Calculated properties

- tetragonal Ta8Nb8InSe6S [P4mm]: optB88-vdW ρ_calc 10.31 g/cm^3, decomposition energy (negative if stable) 22 meV/atom, DOS at the Fermi level 0.58 per eV per atom
- monoclinic Ag2HgSnSe3S [Cm]: HSE06 with spin-orbit coupling Eg,dir − Eg (HSE06+SOC) 0.00 eV, HSE06 energy gap without minus with spin-orbit interaction 0.06 eV